[ωB97M-V/SMD//B3LYP-D4] cleavage of the Al–N bond by NH3 in water for the Al(OH)2(H2O)-NHAl(OH)2(H2O) cluster model of AlN, pathway with the entering group first bound to the metal, at 1 M etchant with 3 more explicit waters (remark: this method missed its lab check; the metal has fewer neighbors than in many solids, so may react far more easily than its film; the metal may hold too few waters; ωB97M-V's barriers on metals are below measured ones; forms with a further bridge, which can be much lower, were left out): ΔE‡_elec(gas) contribution to ΔG‡ (25 °C) = 6.3 kJ/mol, implicit solvation contribution to the free energy barrier at 25 °C = 56.2 kJ/mol, zero-point correction to the Gibbs free energy barrier at 25 °C = -4.6 kJ/mol, ΔG‡ − ΔH‡ at 25 °C (entropic term, −TΔS‡) = 4.3 kJ/mol
[ωB97M-V/SMD//B3LYP-D4] breaking of the Al-O bond in a cluster model of Al2O3, AlCl2(H2O)-OAl(OH)2(H2O), on reaction with OH⁻ in the aqueous phase, hydrolysis reaction, 3 additional explicit waters, etchant concentration 1 mol/L (remark: this method missed its lab check; the metal has fewer neighbors than in many solids, so may react far more easily than its film; the metal may hold too few waters; ωB97M-V's barriers on metals are below measured ones; forms with a further bridge, which can be much lower, were left out): ΔE‡_elec(gas) contribution to ΔG‡ (25 °C) = -21.3 kJ/mol, implicit solvation contribution to the free energy barrier at 25 °C = 59.9 kJ/mol, zero-point correction to the Gibbs free energy barrier at 25 °C = -6.8 kJ/mol, thermal correction to ΔH‡ at 25 °C (ZPE not included) = -0.3 kJ/mol, ΔG‡ − ΔH‡ at 25 °C (entropic term, −TΔS‡) = -1.7 kJ/mol
[ωB97M-V/SMD//B3LYP-D4] acidic Sn–O hydrolysis (cluster: SnF3-OSn(OH)3, model for: SnO2, etchant: aq. H3O⁺), hydrolysis reaction, 3 additional explicit waters, etchant concentration 1 mol/L (remark: this method missed its lab check; the metal has fewer neighbors than in many solids, so may react far more easily than its film; the metal may hold too few waters; ωB97M-V's barriers on metals are below measured ones; forms with a further bridge, which can be much lower, were left out): ΔE‡_elec(gas) contribution to ΔG‡ (25 °C) = 63.1 kJ/mol, implicit solvation contribution to the free energy barrier at 25 °C = 5.7 kJ/mol, zero-point correction to the Gibbs free energy barrier at 25 °C = -3.5 kJ/mol, thermal correction to ΔH‡ at 25 °C (ZPE not included) = -1.0 kJ/mol, ΔG‡ − ΔH‡ at 25 °C (entropic term, −TΔS‡) = 1.1 kJ/mol
[ωB97M-V/SMD//B3LYP-D4] aqueous-phase reaction Si(OH)3-Si(SiH3)(GeH3)2 + HF2⁻ (Si–Si cleavage, SiGe cluster model), plus 3 explicit H2O, etchant conc. 1 M, proceeding associatively (remark: this method missed its lab check): ΔE‡_elec(gas) contribution to ΔG‡ (25 °C) = -106.8 kJ/mol, implicit solvation contribution to the free energy barrier at 25 °C = 82.0 kJ/mol, zero-point correction to the Gibbs free energy barrier at 25 °C = 16.7 kJ/mol, thermal correction to ΔH‡ at 25 °C (ZPE not included) = -3.3 kJ/mol, ΔG‡ − ΔH‡ at 25 °C (entropic term, −TΔS‡) = 63.4 kJ/mol
[ωB97M-V/SMD//B3LYP-D4] breaking of the Sn-O bond in a cluster model of SnO2, SnF3-OSn(OH)3, on reaction with OH⁻ in the aqueous phase, hydrolysis reaction, 3 additional explicit waters, etchant concentration 1 mol/L (remark: this method missed its lab check; the metal has fewer neighbors than in many solids, so may react far more easily than its film; the metal may hold too few waters; ωB97M-V's barriers on metals are below measured ones; forms with a further bridge, which can be much lower, were left out): ΔE‡_elec(gas) contribution to ΔG‡ (25 °C) = 26.3 kJ/mol, implicit solvation contribution to the free energy barrier at 25 °C = 40.8 kJ/mol, zero-point correction to the Gibbs free energy barrier at 25 °C = 1.7 kJ/mol, thermal correction to ΔH‡ at 25 °C (ZPE not included) = -0.7 kJ/mol, ΔG‡ − ΔH‡ at 25 °C (entropic term, −TΔS‡) = 1.3 kJ/mol
[ωB97M-V/SMD//B3LYP-D4] Si–H bond cleavage in the silicon cluster model Si(SiH3)3-H by HF2⁻ in aqueous solution, 1 extra explicit H2O, 1 M etchant, associative mechanism (remark: this method missed its lab check; rough, as its top isn't a saddle; with so few waters the barrier may be far off): ΔE‡_elec(gas) contribution to ΔG‡ (25 °C) = 34.9 kJ/mol, implicit solvation contribution to the free energy barrier at 25 °C = 12.7 kJ/mol, zero-point correction to the Gibbs free energy barrier at 25 °C = -2.3 kJ/mol, thermal correction to ΔH‡ at 25 °C (ZPE not included) = 5.0 kJ/mol, ΔG‡ − ΔH‡ at 25 °C (entropic term, −TΔS‡) = 39.1 kJ/mol
[ωB97M-V/SMD//B3LYP-D4] the aqueous cleavage of the Mo-N bond of MoO2(OH)-NHMoO2OH (a cluster model of the oxidised surface of a nitride of Mo) by HF, 3 further explicit waters, etchant at 1 mol/L, a path on which the metal first binds the new group (remark: this method missed its lab check; the metal has fewer neighbors than in many solids, so may react far more easily than its film; the metal may hold too few waters; ωB97M-V's barriers on metals are below measured ones; forms with a further bridge, which can be much lower, were left out): ΔE‡_elec(gas) contribution to ΔG‡ (25 °C) = -53.2 kJ/mol, implicit solvation contribution to the free energy barrier at 25 °C = 86.7 kJ/mol, zero-point correction to the Gibbs free energy barrier at 25 °C = -11.1 kJ/mol, thermal correction to ΔH‡ at 25 °C (ZPE not included) = 0.3 kJ/mol, ΔG‡ − ΔH‡ at 25 °C (entropic term, −TΔS‡) = -1.9 kJ/mol
[ωB97M-V/SMD//B3LYP-D4] the aqueous oxidation of the Ge-Ge bond of GeH2(OH)-GeH3 (a cluster model of germanium) by H2O2 with HF, 3 further explicit waters, etchant at 1 mol/L, its parts already together, multistep oxidation (remark: this method missed its lab check; probably too high, as this functional overestimates saddles with a long O-O bond; ωB97M-V's barriers for Ge and SiGe are far above those from measured etch rates): ΔE‡_elec(gas) contribution to ΔG‡ (25 °C) = 75.7 kJ/mol, implicit solvation contribution to the free energy barrier at 25 °C = 10.5 kJ/mol, zero-point correction to the Gibbs free energy barrier at 25 °C = -7.5 kJ/mol, thermal correction to ΔH‡ at 25 °C (ZPE not included) = 4.7 kJ/mol, ΔG‡ − ΔH‡ at 25 °C (entropic term, −TΔS‡) = 40.8 kJ/mol
[ωB97M-V/SMD//B3LYP-D4] cleavage of the Si–O bond by H3PO4 in water for the Si(OH)3-OSi(OH)3 cluster model of SiO2, 1 extra explicit H2O, 1 M etchant, associative mechanism (remark: this method missed its lab check): ΔE‡_elec(gas) contribution to ΔG‡ (25 °C) = 170.6 kJ/mol, implicit solvation contribution to the free energy barrier at 25 °C = -88.7 kJ/mol, zero-point correction to the Gibbs free energy barrier at 25 °C = -6.9 kJ/mol, thermal correction to ΔH‡ at 25 °C (ZPE not included) = -1.8 kJ/mol, ΔG‡ − ΔH‡ at 25 °C (entropic term, −TΔS‡) = 3.4 kJ/mol
[ωB97M-V/SMD//B3LYP-D4] Si–N bond cleavage by aqueous H2PO4⁻ in the silicon nitride cluster model Si(NH2)(OH)2-NH2, plus 3 explicit H2O, etchant conc. 1 M, proceeding associatively (remark: this method missed its lab check; ωB97M-V's Si-N barriers are far below those from measured etch rates): ΔE‡_elec(gas) contribution to ΔG‡ (25 °C) = 45.5 kJ/mol, implicit solvation contribution to the free energy barrier at 25 °C = -82.5 kJ/mol, zero-point correction to the Gibbs free energy barrier at 25 °C = 13.2 kJ/mol, thermal correction to ΔH‡ at 25 °C (ZPE not included) = -1.8 kJ/mol, ΔG‡ − ΔH‡ at 25 °C (entropic term, −TΔS‡) = 53.3 kJ/mol
[ωB97M-V/SMD//B3LYP-D4] aqueous cleavage of the Si-O bond of Si-OH at a bridgehead of the cage Si(OSiH2O)3SiH (a cluster model of SiO2) by acid hydrolysis with H3O⁺, plus 3 explicit H2O, etchant conc. 1 M, proceeding associatively (remark: this method missed its lab check; probably too high, as the hydronium must stay beside the bond): ΔE‡_elec(gas) contribution to ΔG‡ (25 °C) = 11.7 kJ/mol, implicit solvation contribution to the free energy barrier at 25 °C = -2.1 kJ/mol, zero-point correction to the Gibbs free energy barrier at 25 °C = 12.0 kJ/mol, thermal correction to ΔH‡ at 25 °C (ZPE not included) = -3.3 kJ/mol, ΔG‡ − ΔH‡ at 25 °C (entropic term, −TΔS‡) = 65.2 kJ/mol
[ωB97M-V/SMD//B3LYP-D4] aqueous-phase reaction Si(OSiH3)2F-OSiH3 + H2O (+ CH3COOH) breaking the Si-O bond (cluster model of SiO2), plus 3 explicit H2O, etchant conc. 1 M, proceeding associatively (remark: this method missed its lab check): ΔE‡_elec(gas) contribution to ΔG‡ (25 °C) = 17.7 kJ/mol, implicit solvation contribution to the free energy barrier at 25 °C = -15.9 kJ/mol, zero-point correction to the Gibbs free energy barrier at 25 °C = -1.5 kJ/mol, thermal correction to ΔH‡ at 25 °C (ZPE not included) = -3.7 kJ/mol, ΔG‡ − ΔH‡ at 25 °C (entropic term, −TΔS‡) = 67.9 kJ/mol